First-principles data

ordered SrHf0.5Ti0.5O3 [P4/m]
functional: DFT-PBEsol
formation energy: -3.37 eV/atom

PbSi5C6 [P3m1]
functional: DFT (LDA)
remark: doubtful: it includes the strain energy of another functional's geometry
formation energy: 0.16 eV/atom

Al2B2N3Sb [P-6m2]
functional: PET-OMAD-S (machine-learned potential)
remark: doubtful: it includes the strain energy of another functional's geometry
formation energy: 2.05 eV/atom

Pb4BeS4Se [Cm]
functional: PET-OMat-S (machine-learned potential)
formation energy: -0.53 eV/atom

Cd3SeTe2 [P-6m2]
functional: MACE-MPA-0 (machine-learned potential)
formation energy: -0.31 eV/atom

ZnGa2S4 (zinc thiogallate) [R-3m]
functional: PBEsol+D3
remark: doubtful: it includes the strain energy of another functional's geometry
formation energy: -0.89 eV/atom

zirconium tantalum carbide (Zr2TaC3) [P-3m1]
functional: r2SCAN+rVV10
remark: doubtful: it includes the strain energy of another functional's geometry
formation energy: -1.00 eV/atom

silver sodium sulfide (AgNaS) [Cmcm]
functional: DFT-PBEsol
formation energy: -0.57 eV/atom

ordered Al0.5InGa0.5S3 [R3]
functional: MACE-MPA-0 (machine-learned potential)
formation energy: -0.61 eV/atom

strontium tantalum tin oxide (Sr2TaSnO6) [P4/mmm]
functional: DFT-PBEsol
remark: doubtful: it includes the strain energy of another functional's geometry
formation energy: -2.58 eV/atom

CuAlTe2 (copper aluminum ditelluride) [Amm2]
functional: PBE+D3(BJ)
formation energy: -0.05 eV/atom

ZrGe2SiO8 [Cmm2]
functional: optB86b-vdW
remark: doubtful: it includes the strain energy of another functional's geometry
formation energy: -2.43 eV/atom

WGePbO6 [P2]
functional: LAK
remark: doubtful: it includes the strain energy of another functional's geometry
formation energy: -1.89 eV/atom

ordered CdS0.5Se0.5 [P3m1]
functional: DFT-PBEsol
formation energy: -0.58 eV/atom

ordered GaAs0.5Sb0.5 [P-4m2]
functional: PET-MAD-S 1.6 (machine-learned potential)
formation energy: 0.08 eV/atom

ZnSnAs2 (zinc tin arsenide) [P-4m2]
functional: DFT-PBE
formation energy: -0.19 eV/atom
experimental value: ZnSnAs2 (I-42d): formation enthalpy -58.6 kJ/mol

tungsten titanium molybdenum selenide (WTiMo2Se8) [Pm]
functional: DFT-PBE
remark: doubtful: it includes the strain energy of another functional's geometry
formation energy: -0.61 eV/atom

magnesium copper sulfide (Mg3CuS4) [P-6m2]
functional: SevenNet-l3i5 (machine-learned potential)
formation energy: -1.01 eV/atom

WRu2 intermetallic [Fd-3m]
functional: DFT-PBE
formation energy: 0.34 eV/atom

cobalt manganese iron sulfide (CoMnFeS4) [Imma]
functional: MACE-MPA-0 (machine-learned potential)
remark: not the ground state
formation energy: -0.46 eV/atom

Bi3SbSe3Te3 [Pm]
functional: DFT (LDA)
formation energy: -0.22 eV/atom

ordered PbSi1.5Ge0.5C2 [R3m]
functional: DFT (LDA)
remark: doubtful: it includes the strain energy of another functional's geometry
formation energy: 0.48 eV/atom

copper lead aluminum arsenide (CuPbAlAs2) [Pmmm]
functional: DFT (LDA)
formation energy: 0.22 eV/atom

scandium zinc germanide (ScZn2Ge) [P4/mmm]
functional: DFT-PBEsol
formation energy: -0.46 eV/atom